Simulation summary

When a C atom (bonded to H and 2 C; one of 3 alike) of intact adsorbed pyridine on clean m-HfO<sub>2</sub>(-111) (adsorbate coverage of 0.76 per nm²) is calculated with PBEsol ΔSCF on r2SCAN+rVV10 geometries (remark: not checked against measurements), the core-level C 1s binding-energy shift (relative to C bonded to H and 2 C in gaseous pyridine, 1.39 and 1.39 Å from its heavy neighbours) is 0.12 eV. We ran PBEsol ΔSCF on r2SCAN+rVV10 geometries on a C atom (in C4F5; bonded to 2 F and C; 1.9 Å above the adsorbate-free surface's top heavy atom) of reacted hexafluorobutadiene (split into C4F5 (on Si) and F (on Si)) on Si(100)-(2×1), with one OH and one H on each dimer, and every OH on the same side of the row (coverage 0.85 per nm²) (remark: not checked against measurements; other products may be lower; less sure, as electrons probably drifted into a level that the hole pulls down) and found that its core-level C 1s binding-energy shift (relative to C bonded to 2 F and C in gaseous C4F6) is -2.28 eV. We ran r2SCAN ΔSCF on r2SCAN+rVV10 geometries on a C atom (in a molecule with no bond to the surface; bonded to 2 H, N and C; one of 2 alike) of intact adsorbed SiMe3(NEt2) on (101) surface of α-cristobalite SiO<sub>2</sub> with a single-silanol density of 4.9 nm⁻² (adsorbate coverage of 0.61 per nm²) (remark: not checked against measurements) and found that its core-level C 1s binding-energy shift (relative to C bonded to 2 H, N and C in gaseous SiMe3(NEt2)) is -0.02 eV, its initial-state part of the C 1s shift (relative to C bonded to 2 H, N and C in gaseous SiMe3(NEt2)) is 0.68 eV and its final-state (screening) part of the C 1s shift (relative to C bonded to 2 H, N and C in gaseous SiMe3(NEt2)) is -0.70 eV. When a C atom (bonded to 1 O at 1.48 Å and 3 Si at 1.89 to 1.91 Å; 3.2 Å from the defect's centre; 0.8 Å into the 4H-SiC from the interface at the C face (000-1) of 4H-SiC) at a C dangling bond (backed by three Si) with added F (charge 0; at the interface at the C face (000-1) of 4H-SiC) in a stack of SiO<sub>2</sub> on 4H-SiC(0001) and (000-1) (model 3) is calculated with r2SCAN ΔSCF on HSE06 geometries (remark: atoms' shifts narrowly missed their lab check; one small model of the interface), the core-level C 1s binding-energy shift (relative to the same atom without the defect) is 0.03 eV. When a C atom (bonded to H and 2 C, and to Ru of the surface; C-C 1.42 to 1.51 Å, C-surface Ru 2.17 Å) of intact adsorbed thiophene on Ru(0001), with a quarter layer of O in hcp hollows (2×2) (coverage 0.99 per nm²) is calculated with PBEsol ΔSCF on r2SCAN+rVV10 geometries (remark: not checked against measurements; partly dissociated, with a bond stretched by over 18%; a bond of the surface opens), the core-level C 1s binding-energy shift (relative to C bonded to H and 2 C in gaseous thiophene, after adding the adsorbate-free surface's work function) is -1.24 eV. We ran PBEsol ΔSCF on r2SCAN+rVV10 geometries on a C atom (bonded to 3 H and C; one of 3 alike) of intact adsorbed tBuCOOH on bare Mo(110) surface (adsorbate coverage of 0.89 per nm²) (remark: not checked against measurements) and found that its core-level C 1s binding-energy shift (relative to C bonded to 3 H and C in gaseous tBuCOOH, after adding the adsorbate-free surface's work function) is -1.24 eV. When a defect pair of C on the Al site and Cl on the O site in sapphire (Al<sub>2</sub>O<sub>3</sub>) (charge +2, atom: C with 3 O at 1.29 to 1.30 Å, part of the defect) is calculated with r2SCAN ΔSCF (remark: such values missed their lab check; less sure, as charge may have moved towards the hole), the core-level C 1s binding-energy shift (relative to C on Al's site at charge +1) is 0.18 eV and the final-state (screening) part of the C 1s shift (relative to C on Al's site at charge +1) is 0.06 eV. We ran RPBE ΔSCF on r2SCAN+rVV10 geometries on a C atom (bonded to H and 2 C, and to 2 Ir of the surface; C-C 1.45 to 1.48 Å, C-surface Ir 2.14 to 2.34 Å) of intact adsorbed CoCp2 on bare Ir(111) surface (adsorbate coverage of 0.98 per nm²) (remark: not checked against measurements; partly dissociated, with a bond stretched by over 18%) and found that its core-level C 1s binding-energy shift (relative to C bonded to 4 H in gaseous CH4, after adding the adsorbate-free surface's work function) is -0.72 eV. When a C atom (bonded to 3 H and C; one of 2 alike) of intact adsorbed HNEt2 on bare RuAl(110) (coverage 1.00 per nm²) is calculated with PBEsol ΔSCF on r2SCAN+rVV10 geometries (remark: not checked against measurements), the core-level C 1s binding-energy shift (relative to C bonded to 3 H and C in gaseous HNEt2, after adding the adsorbate-free surface's work function) is -0.88 eV.